Simulation summary

Formula  Space group  Case  Theory  Result
Ga$_6$La$_4$O$_{15}$  Cm  -  r²SCAN  density 5.98 g/cm³; energy above competing phases 17 meV/atom; cohesive energy 5.79 eV/atom
WSi$_4$As$_2$P$_4$  P2$_1$/m  -  HSE  calculated band gap 0.00 eV
MgH$_2$  P$\bar{3}$m1  (0001) surface  r²SCAN+rVV10  ionization potential 6.87 eV
Bi$_2$In  P$\bar{3}$m1  -  DFT-LDA  bulk modulus 51 GPa